DFT results

- orthorhombic Hf2 O8 Ti1 Zr1 in C222, +1.6% uniaxial strain along [001]: r2SCAN meta-GGA calculated smallest valence-to-conduction band gap at the same k-point 3.415 eV
- orthorhombic S4 Sn1 V1 in Cmmm: MS2 net spin moment 0.2 Bohr magnetons per atom
- rhombohedral Ge1 Si7 in R3: PET-OMat-S (machine-learned potential) volume per atom 19 Å3/atom
- orthorhombic O8 Si2 Ta1 Zr1 in Amm2, at 1.5 GPa: PET-OMat-S (machine-learned potential) volume per atom 12 Å3/atom
- rhombohedral Al1 F6 Ga1 in R-3, +1.5% biaxial strain in the (0001) plane: DFT (PBE) volume per atom 12 Å3/atom
- TiAl3N4 in Pm-3m: SCAN electronic DOS in a window of about ±0.2 eV centered on the Fermi energy 0.172 states/eV per atom
- monoclinic CdSnO3 (cadmium metastannate) in C2/m, +1.2% uniaxial strain along [010]: DFT (PBE) energy relative to the unstrained structure 1.064 meV per atom, longitudinal stress in uniaxial tension (+) or compression (−) 1.950 GPa
- orthorhombic Hf1 Nb2 O8 V1 in Cmmm, +1.6% uniaxial strain along [001], other dimensions held: DFT (PBEsol) (remark: doubtful: the average over energy may be far from the value at the Fermi level itself, and can even change the other way) electronic DOS in a window of about ±0.4 eV centered on the Fermi energy 0.406 states/eV per atom
- 3C-silicon carbide in F-43m: DFT (PBE) polycrystalline P-wave velocity 12.07 km s⁻¹, polycrystalline shear wave velocity 7.678 km s⁻¹, elastic-constant Debye temperature TD 1148 K; vs experimental value: longitudinal speed of sound = 11.2 km/s (cubic), Debye temperature = 1200 K (3C); SiC (phase not stated): transverse speed of sound = 7.27 km/s
- trigonal Ag5 As1 In1 O6 in P312, +1.5% biaxial strain in the (0001) plane, other dimensions held: DFT (PBEsol) electronic DOS in a window of about ±0.4 eV centered on the Fermi energy 0.135 states/eV per atom, energy relative to the unstrained structure 4.860 meV per atom, average in-plane stress (tensile positive) 4.094 GPa
- CdIn2Se4 in P-42m: mBJ electron effective mass m* 0.21 m₀; vs experimental value: electron mass = 0.15 m_e (α, 300 K, thermoelectric power)
- tetragonal Cr3 Mo1 O12 in I4mm, on the lattice of W3MoO12: DFT (PBE) (remark: doubtful) calculated energy gap 0.0 eV
- orthorhombic As1 Ga1 In3 Sb3 in Pmm2: PET-OMat-S (machine-learned potential) lowest q = 0 optical phonon frequency ν_opt (minus sign if imaginary) 35.09 cm-1
- B2 IrAl in Pm-3m: revPBE volume per atom 14 Å3/atom
- rhombohedral Al1 Ga2 In1 O6 in R3, R3 order with 100% unlike pairs: DFT (PBE) (remark: doubtful: it includes the strain energy of another functional's geometry) ΔE relative to the R3 ordered structure (54% unlike pairs) 6.412 meV per atom
- In4SiO8 in C2/m, at 1.5 GPa: r2SCAN meta-GGA calculated smallest valence-to-conduction band gap at the same k-point 2.115 eV